Calculated properties

CsBaSb in P4/nmm; HSE06 hybrid DFT; calculated energy band gap: 1.57 eV
FeMoO4 in I41md; PBE+U; volume per atom: 11.2 Å3/atom
RbNaCoO(PO4) in P21/m; r2SCAN meta-GGA; ρ_calc: 3.20 g/cm³; formation energy with respect to competing phases: 55 meV per atom; cohesion energy: 4.74 eV/atom
ReBr4 in Cmmm; r2SCAN+rVV10; volume per atom: 28.1 Å3/atom